First-principles data

Task: estimate the LDA result for Pb4TeSe3 (Pm-3m) (remark: doubtful: it includes the strain energy of another functional's geometry).
Answer: ΔH_mix relative to PbSe (Fm-3m) and PbTe (Fm-3m) 27.48 meV atom⁻¹

Task: estimate the PBEsol result for Pb4Te3Se (Pm-3m) (remark: doubtful: the cell and its end members may not have kept one structure).
Answer: ΔH_mix relative to PbSe (Fm-3m) and PbTe (Fm-3m) 22.29 meV atom⁻¹